r2SCAN+D3(BJ) run on MgSiO3 post-perovskite (Cmcm) (remark: doubtful) finished: hole mass (harmonic mean over directions) = 1.129 m_e